Compound & Symmetry & Functional & Mean atomic volume [A^3/atom] \\
\hline
PbK$_{2}$Br$_{6}$ & No. 87 & DFT (PBEsol) & 32.6 \\